Calculated properties

4H-SiC (P63mc), B on Si's site next to O on C's site, 4H polytype, charge 0, spin 1/2, on the hexagonal site of C and the quasi-cubic site of Si, about Cs symmetry, nucleus: C with 4 Si at 1.88 to 1.92 Å, 4.41 Å from the atom with the most spin
functional: r2SCAN on HSE06 geometries
Voronoi spin population of the atom: 0.016 electrons

RhCl(PF3)2 adsorbed on Rh(111) with a precoverage of 5.1 C2H5 nm⁻², 1.57 nm² cell
functional: r2SCAN+rVV10//rev-vdW-DF2
remark: the same calculation in rev-vdW-DF2 missed its lab check on clean surfaces; the slab's lower magnetic state isn't used
adsorption energy, with more negative values meaning stronger binding: -2.24 eV

gas-phase dissociative electron attachment e⁻ + SiMe2(OMe) → SiMe(OMe) + CH3⁻
functional: CCSD(T)//ωB97X-D3(BJ)
remark: not checked against measurements
thermochemical threshold E_th(0 K): 2.10 eV

gaseous MoCl(NMe2), name: chloro(dimethylamido)molybdenum
functional: binary-encounter-Bethe (BEB) theory on Hartree-Fock orbitals with an ωB97M-V threshold
remark: not checked against measurements; Hartree-Fock's electronic state may differ from DFT's
⟨σ_ion v⟩ for Maxwellian electrons at kT_e = 2 eV: 6.4e-16 m³/s
⟨σ_ion v⟩ for Maxwellian electrons at kT_e = 3 eV: 4.2e-15 m³/s
⟨σ_ion v⟩ for Maxwellian electrons at kT_e = 5 eV: 2.4e-14 m³/s
⟨σ_ion v⟩ for Maxwellian electrons at kT_e = 10 eV: 1.2e-13 m³/s